{"compound": "GaN", "space_group": "P42/mnm", "system": "at 12 GPa", "expt.": "GaN (P63mc) at ambient pressure: band gap 3.4 eV (bulk)", "method": "evGW@r2SCAN", "calculated VBM–CBM gap [eV]": 3.97}
{"compound": "CdMn2O6Ti", "space_group": "R3", "system": "constrained to the CdMn2SnO6 lattice", "method": "evGW@r2SCAN", "calculated VBM–CBM gap [eV]": 3.14}
{"compound": "HfZrS3Te", "space_group": "P3m1", "method": "OFR2", "calculated VBM–CBM gap [eV]": 0.00}
{"compound": "C3Cd2N6Zn", "space_group": "C2/m", "system": "under 16 GPa", "method": "N12", "calculated VBM–CBM gap [eV]": 2.24}
{"compound": "LiMgGaO3", "space_group": "Imm2", "method": "LDA", "calculated VBM–CBM gap [eV]": 3.40}
{"compound": "C6PbSi5", "space_group": "P-4m2", "method": "M11", "calculated VBM–CBM gap [eV]": 6.41}
{"compound": "ordered SnSe0.5Te0.5", "space_group": "R-3m", "method": "HSE06", "calculated VBM–CBM gap [eV]": 0.00}
{"compound": "CoPS", "space_group": "Pmn21", "system": "+2% uniaxial deformation along [100]", "expt.": "unstrained CoPS (pyrite-type derivative, tetragonal): band gap 0.4 eV (298 K)", "method": "PBEsol", "calculated VBM–CBM gap [eV]": 0.24}
{"compound": "Cd2SnTe3", "space_group": "Ama2", "method": "r2SCAN", "calculated VBM–CBM gap [eV]": 0.00}
{"compound": "AlCuY", "space_group": "P-62m", "method": "HSE03+SOC", "calculated VBM–CBM gap [eV]": 0.00}
{"compound": "Cu3Li", "space_group": "Pmm2", "method": "WC", "calculated VBM–CBM gap [eV]": 0.00}
{"compound": "Zr2Hf2CoIrSi4", "space_group": "C222", "method": "HSE06", "calculated VBM–CBM gap [eV]": 0.00}
{"compound": "ordered CaCu2Se0.5S1.5", "space_group": "Cm", "method": "DD-RSH-CAM", "calculated VBM–CBM gap [eV]": 2.70}
{"compound": "Au3Ca2Si", "space_group": "Pmm2", "method": "HSE06", "calculated VBM–CBM gap [eV]": 0.00}
{"compound": "PdSi2Y3Zn3", "space_group": "P-62m", "method": "PBEsol", "calculated VBM–CBM gap [eV]": 0.00}
{"compound": "CuKO", "space_group": "I4/mmm", "method": "DD-r2SCANH", "calculated VBM–CBM gap [eV]": 3.96}
{"compound": "GaSbSe", "space_group": "Pm", "method": "HSE06+D3(BJ)", "calculated VBM–CBM gap [eV]": 1.38}
{"compound": "CaGeTe2", "space_group": "Pm", "method": "evGW0@PBEsol", "calculated VBM–CBM gap [eV]": 1.27}
{"compound": "K4ZnSb2", "space_group": "R-3m", "method": "HSE06", "calculated VBM–CBM gap [eV]": 1.45}
{"compound": "B4Ga3P7", "space_group": "R3m", "method": "HSE06", "calculated VBM–CBM gap [eV]": 0.96}
{"compound": "AcF2I", "space_group": "P-3m1", "system": "-2.4% uniaxial deformation along [1-100]", "method": "HSE06+D3(BJ)", "calculated VBM–CBM gap [eV]": 5.23}
{"compound": "HfS", "space_group": "I41md", "method": "HSE06", "remark": "doubtful", "calculated VBM–CBM gap [eV]": 0.36}
{"compound": "Hf2N2Se", "space_group": "P63/mmc", "system": "(0001) biaxial strain, ε = +1.5%", "method": "LDA", "calculated VBM–CBM gap [eV]": 0.48}
{"compound": "Au2In3", "space_group": "P-3m1", "method": "r2SCAN+SOC", "calculated VBM–CBM gap [eV]": 0.00}